Computed values

The Al–Fe complex (Al_Ga–Fe_Ga) in β-Ga2O3 [C2/m] was studied in r2SCAN, where its (+1/0) charge transition level above the VBM equals 0.56 eV and its (0/-1) charge transition level above the VBM equals 3.18 eV. Within r2SCAN with HSE06 band edges, Y-site Mg in O2 Te1 Y2 [I4/mmm] (remark: further charges may be stable) is found to have a (0/-1) charge transition level above the VBM of 0.37 eV and a (0/-1) charge transition level below the CBM of 1.28 eV.